Within DFT-PBEsol, the (001) surface plane of C3Ti2V2 (C2/m) (thickness t = 4.9 Å) is found to have a specific surface energy of 2.75 J/m².
Within r2SCAN+SOC, the (100) surface plane of Ag5La4Pd2 (P2/m) (thickness t = 7.4 Å) is found to have a density of states within about 0.2 eV of the Fermi energy of 0.682 states/eV per atom.
The (010) surface plane of Pd5V (Cmmm) (thickness t = 5.7 Å) was studied in DFT-r2SCAN, where its mean nearest-neighbour (NN) spacing equals 2.690 Å, its extent of the slab's atomic coordinates along the surface normal equals 3.728 Å and its closest atom–atom distance equals 2.689 Å.
Au2Ba4Cu (C2/m) was studied in DFT-r2SCAN, where its formation energy per atom equals -0.43 eV atom⁻¹.
Within DFT-r2SCAN, a thin (110)-oriented layer of BiGaSn (approximately 12 Å thick, with In on the outermost Ga sites) is found to have a WF of 4.03 eV.
In5P2Sb3 (Cm) was studied in r2SCANh, where its calculated widest DOS gap near the Fermi level E_F equals 0.254 eV and its calculated energy separation between the highest filled and lowest empty states equals 0.254 eV.
Within DFT-r2SCAN, the (110) surface plane of CoCuNiTi (P4mm) (thickness t = 8.4 Å) (remark: doubtful: it includes the strain energy of another functional's geometry) is found to have a specific surface energy of 2.02 J/m².
The (110) surface plane of AsBa2 (Fm-3m) (thickness t = 8.2 Å) was studied in DFT-PBEsol, where its WF equals 2.44 eV.